Calculated properties

At the DFT-r2SCAN level, La2Ir5Zn5 [Pmmm] (remark: metallic, and in good metals electrons carry most of the heat) shows a B/G of 2.29, a longitudinal acoustic velocity of 4.45 km s⁻¹, a transverse acoustic velocity of 2.34 km s⁻¹, a mean acoustic wave velocity of 2.62 km s⁻¹, a Debye temperature θD of 301 K and a κL,min of 0.76 W m-1 K-1. At the r2SCAN shifted to the HSE06 gap + SOC level, Bi₄SrSi₃O₁₃ [No. 173] shows a refractive index in the long-wavelength limit of 2.07, an electronic contribution to the dielectric constant of 4.29, a real part of the complex refractive index at 589 nm of 2.14, a birefringence in the long-wavelength limit of 0.051, a 589 nm birefringence of 0.063 and an Abbe number Vd of 23. At the DFT-r2SCAN level, Ba3Mg2Au4In2 [P-3m1] shows an orbital-resolved DOS at EF for Ba 5d (eV⁻¹ per Ba atom) of 0.70, an orbital-resolved DOS at EF for Au 5d (eV⁻¹ per Au atom) of 0.070, an orbital-resolved DOS at EF for In 5s (eV⁻¹ per In atom) of 0.042 and an orbital-resolved DOS at EF for In 5p (eV⁻¹ per In atom) of 1.31. At the r2SCAN+rVV10 shifted to the HSE06 gap level, C₅H₇BClNO₂ [No. 7] shows a refractive index in the long-wavelength limit of 1.72, an electronic contribution to the dielectric constant of 2.95, a real part of the complex refractive index at 589 nm of 1.75, a birefringence in the long-wavelength limit of 0.153, a 589 nm birefringence of 0.166 and an Abbe number Vd of 27. At the r2SCAN+rVV10 level, Bi₂InZnBa [No. 12] shows a number of electrons in occupied 5p states per In atom of 2.0, a number of electrons in occupied 6s states per Bi atom of 1.8, an occupied Bi 6s band centre relative to EF of -10.99 eV, a number of electrons in occupied 6p states per Bi atom of 4.0 and an occupied Bi 6p band centre relative to EF of -2.56 eV. According to DFT-r2SCAN, Nb₂AuAgSe₄ [No. 164] has a mean net atomic charge of Ag from Bader analysis of 0.24 e, a mean net atomic charge of Au from Bader analysis of 0.06 e, a mean net atomic charge of Nb from Bader analysis of 1.36 e and a mean net atomic charge of Se from Bader analysis of -0.76 e. At the r2SCAN shifted to the HSE06 gap level, NaBeCrS3 [Cmcm] shows a na(589 nm) of 2.84, a refractive index along the b axis at 589 nm of 2.47 and a refractive index n in the crystallographic c direction at λ = 589 nm of 3.02. According to r2SCAN+rVV10, Cs2PdAt2Cl4 [I4/mmm] has a minimum palladium–chlorine bond distance d_min of 2.32 Å, a dNN(At–At) of 2.99 Å and a minimum cesium–chlorine bond distance d_min of 3.70 Å. According to DFT-r2SCAN, Pd₅YP₂ [No. 71] has an electric field gradient Vzz at Y of -2.52 ×10²¹ V/m², a ηQ(Y) of 0.92, an electric field gradient Vzz at P of 2.77 ×10²¹ V/m² and a ηQ(P) of 0.46. At the r2SCAN+U+rVV10 shifted to the HSE06 gap level, MnPa6Cl15 [Fmm2] shows a refractive index in the long-wavelength limit of 2.62, an electronic contribution to the dielectric constant of 6.88, a real part of the complex refractive index at 589 nm of 2.23, a birefringence in the long-wavelength limit of 0.683, a 589 nm birefringence of 0.086 and a direct optical absorption onset E_onset at 1 μm⁻¹ of 0.91 eV. At the DFT-r2SCAN level, BiZr₄SbP₂ [No. 187] shows a magnitude of the Sb quadrupole coupling constant of 77.1 MHz, a highest zero-field quadrupole resonance frequency of the Sb nuclei of 23.1 MHz, an electric field gradient Vzz at P of 0.41 ×10²¹ V/m² and a ηQ(P) of 0.00. At the DFT-r2SCAN level, PdErSb [No. 216] shows a minimum erbium–palladium bond distance d_min of 2.82 Å and a minimum palladium–antimony bond distance d_min of 2.82 Å. At the r2SCAN+rVV10 level, Sc₂MnRb₂Se₆ [No. 12] shows a density of states effective mass for electrons of 2.9 m₀, an effective conduction band density of states (300 K) of 1.2e+20 cm⁻³, a separation between the lowest conduction band and the next one of the same spin of 0.06 eV, an energy offset to the CBM of the other spin channel of 0.78 eV, a hole effective mass mh* of 0.57 m₀ and a mh* (DOS) of 0.82 m₀. According to DFT-r2SCAN, CoYH₄ [No. 63] has a net spin moment of 0.00 Bohr magnetons per atom. According to DFT-r2SCAN, La8Co2In [C2/m] has a C11 of 58.7 GPa, a C12 of 32.3 GPa, a C13 of 25.7 GPa, a C22 of 40.8 GPa, a C23 of 19.3 GPa and a C33 of 64.8 GPa. According to r2SCAN+U+rVV10 shifted to the HSE06 gap, MnK₃Rb₃Br₈ [No. 166] has a RI at 589 nm (polarization ⊥ c) of 1.64 and a refractive index n in the crystallographic c direction at λ = 589 nm of 1.65. According to r2SCAN+rVV10, Bi₆SiTe₁₀ [No. 166] has a B/G of 1.54, a longitudinal acoustic velocity of 2.79 km s⁻¹, a transverse acoustic velocity of 1.64 km s⁻¹, a mean acoustic wave velocity of 1.82 km s⁻¹, a Debye temperature θD of 168 K and a κL,min of 0.32 W m-1 K-1. At the DFT-r2SCAN level, monoclinic erbium oxide hydroxide shows a cell volume per atom of 10.6 Å³/atom. At the DFT-r2SCAN level, AgPd₂ [No. 139] shows a mean net atomic charge of Pd from Bader analysis of -0.06 e and a mean net atomic charge of Ag from Bader analysis of 0.13 e. At the DFT-r2SCAN level, Sn₂Pd₉Cr [No. 123] shows a B0 of 166 GPa. At the DFT-r2SCAN level, Ti₃Al (trititanium aluminide) [No. 223] shows an imaginary part of the dielectric constant due to interband transitions at 3 eV of 13 and an imaginary part of the dielectric constant due to interband transitions at 5 eV of 7.3. According to r2SCAN+rVV10, C₃H₅F₆FeN₄O₃P [No. 2] has an avg. Bader vol. (F) of 14.5 Å^3. At the DFT-r2SCAN level, C₁₄H₁₈N₂O₄S [No. 2] shows a non-SOC r2SCAN band gap of 3.15 eV. According to r2SCAN+rVV10, C9H14CdKN3O10 [P-1] has a calculated minimum direct band gap of 5.07 eV. At the DFT-r2SCAN level, Ir2VTe6 [C2/m] shows a C11 of 176 GPa, a C12 of 44.1 GPa, a C13 of 49.3 GPa, a C22 of 151 GPa, a C23 of 39.9 GPa and a C33 of 92.3 GPa. According to r2SCAN+U shifted to the HSE06 gap, MoNbPaO₆ [No. 163] has a RI at 589 nm (polarization ⊥ c) of 2.56 and a refractive index n in the crystallographic c direction at λ = 589 nm of 2.09. According to r2SCAN shifted to the HSE06 gap + SOC, YBi2O4At [P4/mmm] has a calculated offset of the absorption onset above the band gap of 0.07 eV, a direct optical absorption onset E_onset at 10 μm⁻¹ of 2.31 eV, an α_dir(589 nm) of 7.9 per μm and a limiting efficiency of a 0.5-micrometre-thick solar cell based on the direct absorption spectrum of 21.4 %. According to r2SCAN+rVV10, ZnAuBa₂N [No. 11] has an imaginary part of the dielectric constant due to interband transitions at 3 eV of 10 and an imaginary part of the dielectric constant due to interband transitions at 5 eV of 4.7. At the DFT-r2SCAN level, Sc2CoNiAl [Imm2] shows a net spin moment of 0.00 Bohr magnetons per atom. At the r2SCAN shifted to the HSE06 gap level, SmCuW2O8 [P-1] (remark: 4f levels left out) shows a calculated offset of the absorption onset above the band gap of 0.11 eV, a direct optical absorption onset E_onset at 10 μm⁻¹ of 2.80 eV, an α_dir(589 nm) of 0.00 per μm and a limiting efficiency of a 0.5-micrometre-thick solar cell based on the direct absorption spectrum of 8.3 %. At the r2SCAN+rVV10 level, C₇H₈S [No. 14] shows a C11 of 18.2 GPa, a C12 of 8.0 GPa, a C13 of 6.8 GPa, a C22 of 16.5 GPa, a C23 of 5.7 GPa and a C33 of 26.7 GPa. At the r2SCAN+rVV10 level, (C₆H₁₀N₂)(ClO₄)₂ [No. 2] shows a calculated minimum direct band gap of 4.88 eV.